Computed values

r2SCAN+U predicts that WV2O8 (P2_12_12_1) (temperature: 150) has a κL along c at 150 K (r2SCAN+U, phonon BTE) of 1.41 W/(m K).
r2SCANh gives Ti2YLaO5S2 (I4mm) an atomic volume of 15.4 Å³/atom.
r2SCAN+U gives MoPO4 (Cmcm) (temperature: 300) a four-phonon scattering fraction for heat-carrying modes at 300 K from the Boltzmann transport equation with r2SCAN+U of 5.1 % and a r2SCAN+U BTE phonon MFP at 50% thermal conductivity accumulation at 300 K of 110.4 nm.
DFT (r2SCAN) predicts that Mo2As (P4/nmm) has a D_calc of 9.39 g cm⁻³, a formation energy ΔEcp relative to the most competing phases of 220 meV atom⁻¹ and a density of states at the Fermi level of 0.28 per eV per atom.
hybrid DFT (HSE06) predicts that LiCu3H4 (Pmn21) has a theoretical minimum direct energy gap of 2.26 eV, a D_calc of 5.06 g cm⁻³ and a formation energy ΔEcp relative to the most competing phases of 13 meV atom⁻¹.
DFT (r2SCAN) predicts that AlMn3 (I4/mmm) has an E_form of -0.19 eV/atom.
DFT (r2SCAN) predicts that Nb3Ta3Ba5CsO18 (Pmm2) has an atomic volume of 13.8 Å³/atom.
DFT (r2SCAN) predicts that IrPd6Ge (Fm-3m) has an E_form of -0.10 eV/atom.
r2SCAN+rVV10 gives the TlCs2As7 (010) surface (P2_12_12_1) (remark: perhaps lowered by a distortion) a γ_surf of 0.24 J/m².
anisotropic Eliashberg theory in r2SCAN gives Tc2VTi (P4/mmm) an anisotropic Migdal–Eliashberg critical temperature Tc (r²SCAN, SOC-corrected where applicable) of 0.8 K.
DFT (r2SCAN) gives Sc3Mg7N2 (P-3m1) a r2SCAN electron-phonon resistivity at 300 K in the lowest-resistivity direction of 10.86 μΩ·cm, a ratio of the largest to the smallest principal resistivity calculated with r2SCAN of 5.61, a phonon contribution to the resistivity at 77 K (Ziman formula, r2SCAN meta-GGA) of 1.66 μΩ·cm, a temperature coefficient of resistivity (TCR) due to electron-phonon scattering at 300 K, calculated with r2SCAN of 0.397 % per K, a r2SCAN Drude scattering time τ at 300 K of 17.0 fs and a plasma energy ħω_p (r2SCAN) of 4.39 eV.
rev-vdW-DF2 gives Pd2MgLi2 (R-3m) an atomic volume of 15.0 Å³/atom.
r2SCAN+rVV10 predicts that PbPoS3 (R3c) (remark: with spin-orbit coupling) has a formation energy ΔEcp relative to the most competing phases of 101 meV atom⁻¹.
r2SCAN+rVV10 gives the AgNaSe2 (111) surface (C2/m) a γ_surf of 0.39 J/m².
DFT (r2SCAN) predicts that Ni7Fe3Gd2 (R3m) has a net magnetic moment μ of 0.21 Bohr magnetons per atom.
r2SCAN+rVV10 predicts that AlCdSbTe (R3m) has a bulk modulus of 49 GPa.